Computed values

At the r²SCAN with HSE06 band edges level, W on Bi's site in Y3BiO7 (P-1) (site 1a at 0 0 0, in equilibrium with the phases into which the crystal would decompose) shows a defect formation energy at the valence band maximum (q = +1) of -1.42 eV.
At the r²SCAN with HSE06 band edges level, aluminum on the hafnium site (AlHf) in Hf3O3N2 (Cmcm, orthorhombic) (Wyckoff position 4c at (0, 0.19, 0.25), growth conditions giving the defect its lowest formation energy) (remark: further charges may be stable) shows a defect formation energy at the valence band maximum (q = 0) of 3.56 eV and a defect formation energy at the valence band maximum (q = -1) of 4.19 eV.
According to r²SCAN with HSE06 band edges, gadolinium on the zirconium site (GdZr) in monoclinic zirconium dioxide (P2_1/c, monoclinic) (at the defect's most favorable μ limit) has a defect formation energy at the valence band maximum (q = -1) of 2.80 eV.
According to r²SCAN+rVV10 with HSE06 band edges, manganese on the tin site (MnSn) in Sr2SnS4 (Ama2, orthorhombic) (at the defect's most favorable μ limit) (remark: further charges may be stable) has a defect formation energy at the valence band maximum (q = +3) of 0.65 eV, a defect formation energy at the valence band maximum (q = +2) of 0.08 eV, a defect formation energy at the valence band maximum (q = +1) of 0.03 eV and a defect formation energy at the valence band maximum (q = 0) of 1.39 eV.
At the r²SCAN with HSE06 band edges level, a vacancy on the oxygen sublattice (v_O) in Ag2VO2(AsO4) (P-1, triclinic) (2i, frac. coords. 0.4 0.62 0.31, growth conditions minimizing the defect's E_form) (remark: further charges may be stable) shows a defect formation energy at the valence band maximum (q = +2) of -1.36 eV and a defect formation energy at the valence band maximum (q = 0) of 0.70 eV.
At the r²SCAN with HSE06 band edges level, antisite bismuth on the molybdenum sublattice (BiMo) in Cs5BiMo4O16 (C2/c, monoclinic) (at (0.21, 0.31, 0.64), Wyckoff 8f, defect E_form minimized over allowed chemical potentials) shows a defect formation energy at the valence band maximum (q = +3) of 0.42 eV and a defect formation energy at the valence band maximum (q = +2) of 1.42 eV.
At the r²SCAN+rVV10 with HSE06 band edges level, a vacancy on the nitrogen sublattice (VN) in hexagonal antiperovskite Ba3SbN (at the defect's most favorable μ limit) (remark: further charges may be stable) shows a defect formation energy at the valence band maximum (q = +3) of -2.34 eV, a defect formation energy at the valence band maximum (q = +2) of -2.04 eV, a defect formation energy at the valence band maximum (q = +1) of -0.82 eV and a defect formation energy at the valence band maximum (q = 0) of 0.61 eV.
At the r²SCAN with HSE06 band edges level, an oxygen self-interstitial (O_i) in LiTaO3 (lithium tantalate) (Pnma, orthorhombic) (at the defect's most favorable μ limit) (remark: further charges may be stable) shows a defect formation energy at the valence band maximum (q = +2) of 0.88 eV, a defect formation energy at the valence band maximum (q = +1) of 1.99 eV, a defect formation energy at the valence band maximum (q = 0) of 3.05 eV, a defect formation energy at the valence band maximum (q = -1) of 5.45 eV and a defect formation energy at the valence band maximum (q = -2) of 7.54 eV.
According to r²SCAN with HSE06 band edges, chlorine on the oxygen site (ClO) in CaNb2O4 (Pbcm, orthorhombic) (Wyckoff position 4d (0.49, 0.64, 0.25), growth conditions most favorable for the defect) (remark: further charges may be stable) has a defect formation energy at the valence band maximum (q = +1) of 1.56 eV.
According to r²SCAN with HSE06 band edges, nitrogen on the oxygen site (NO) in NaPr(SeO4)2 (P-1, triclinic) (Wyckoff 2i, x = 0.27, y = 0.8, z = 0.98, at equilibrium with the decomposition phases) (remark: further charges may be stable) has a defect formation energy at the valence band maximum (q = +2) of 0.11 eV.
At the r²SCAN with HSE06 band edges level, antisite calcium on the zinc sublattice (CaZn) in CaZnSi2O6 clinopyroxene (at the defect's most favorable μ limit) shows a defect formation energy at the valence band maximum (q = 0) of 0.64 eV.
At the r²SCAN with HSE06 band edges level, niobium on the tungsten site (NbW) in Fr2ZrW3O12 (C2, monoclinic) (Wyckoff site 2b, x = 0, y = 0.48, z = 0.5, growth conditions minimizing the defect formation energy) shows a defect formation energy at the valence band maximum (q = -1) of 2.84 eV.